Calculated properties

DFT (r2SCAN) predicts that the O 1s core level of cubic Sc3YO6 in Ia-3 (reference: IrO2, in space group 136) has a binding energy relative to the valence band maximum of 527.67 eV, a XPS chemical shift of -2.33 eV, a core-level binding energy shift due to initial-state effects of -3.94 eV and a screening contribution to the core-level shift of 1.61 eV. DFT (r2SCAN) predicts that the Zn 2p core level of zinc silicate-III in Pnma (reference: zinc, in space group 194) has a binding energy relative to the valence band maximum of 1019.87 eV, a XPS chemical shift of -1.93 eV, a core-level binding energy shift due to initial-state effects of -4.47 eV and a screening contribution to the core-level shift of 2.54 eV. hybrid DFT (HSE06) gives the Si 2p3/2 core level of MgZnSi2P4 in I-4 a binding energy relative to the valence band maximum of 99.54 eV. DFT (r2SCAN) predicts that the Nb 3d core level of trigonal strontium metaniobate in P-31m (reference: niobium, in space group 229) has a binding energy relative to the valence band maximum of 204.57 eV, a XPS chemical shift of 2.27 eV, a core-level binding energy shift due to initial-state effects of 0.35 eV and a screening contribution to the core-level shift of 1.92 eV. DFT (r2SCAN) predicts that the O 1s core level of α-strontium metatantalate (reference: IrO2, in space group 136) has a binding energy relative to the valence band maximum of 527.75 eV, a XPS chemical shift of -2.25 eV, a core-level binding energy shift due to initial-state effects of -3.74 eV and a screening contribution to the core-level shift of 1.50 eV. DFT (r2SCAN) predicts that the W 4f core level of trigonal WIn2O4 in P-3m1 (reference: tungsten, in space group 229) has a binding energy relative to the valence band maximum of 33.56 eV, a XPS chemical shift of 2.16 eV, a core-level binding energy shift due to initial-state effects of 0.70 eV and a screening contribution to the core-level shift of 1.46 eV. hybrid DFT (HSE06) predicts that the N 1s core level of orthorhombic MoMg3N4 in Pmn2_1 has a binding energy relative to the valence band maximum of 393.64 eV. hybrid DFT (HSE06) predicts that the Ca 2p3/2 core level of Ca2Ga2O5 in Ima2 has a binding energy relative to the valence band maximum of 343.26 eV. hybrid DFT (HSE06) gives the W 4f7/2 core level of orthorhombic WBa2O5 in Pnma a binding energy relative to the valence band maximum of 32.45 eV. DFT (r2SCAN) gives the Zn 2p core level of trigonal ZnMg2O3 in P-3m1 (reference: zinc, in space group 194) a binding energy relative to the valence band maximum of 1019.82 eV, a XPS chemical shift of -1.98 eV, a core-level binding energy shift due to initial-state effects of -4.38 eV and a screening contribution to the core-level shift of 2.40 eV. hybrid DFT (HSE06) gives the Ca 2p3/2 core level of CaMg2As2 in P-3m1 a binding energy relative to the valence band maximum of 345.23 eV. hybrid DFT (HSE06) gives the O 1s core level of monoclinic VZrO4 in P2/c a binding energy relative to the valence band maximum of 527.48 eV. hybrid DFT (HSE06) gives the K 2p3/2 core level of K2TiO3 in Cmcm a binding energy relative to the valence band maximum of 289.99 eV. DFT (r2SCAN) gives the Zn 2p core level of Zn8TeSe7 in F-43m (reference: zinc, in space group 194) a binding energy relative to the valence band maximum of 1021.36 eV, a XPS chemical shift of -0.44 eV, a core-level binding energy shift due to initial-state effects of -1.54 eV and a screening contribution to the core-level shift of 1.10 eV. hybrid DFT (HSE06) gives the O 1s core level of Ba4In6O13 in Iba2 a binding energy relative to the valence band maximum of 527.29 eV. DFT (r2SCAN) gives the O 1s core level of Ruddlesden-Popper strontium orthostannate in I4/mmm (reference: IrO2, in space group 136) a binding energy relative to the valence band maximum of 527.95 eV, a XPS chemical shift of -2.05 eV, a core-level binding energy shift due to initial-state effects of -3.72 eV and a screening contribution to the core-level shift of 1.67 eV.